First-principles data

With optB88-vdW//rev-vdW-DF2, we obtain for the reaction CH3N(CH)CH3* → CH3N(C)CH3* + H* on Cu(111) (remark: not checked against measurements) a reaction energy (each species adsorbed separately) of 0.02 eV.
Calculations on tetragonal Hf0.5Zr0.5O2:Si (P42/nmc, Si at 3.12% of cations) (stress-free, one quasi-random Zr16Hf15SiO64 cell) with DFT (PBEsol) (remark: not checked against measurements) yield a shortest edge of the pseudocubic cell of 5.050 Å, a middle edge of the pseudocubic cell of 5.052 Å and a longest edge of the pseudocubic cell of 5.165 Å.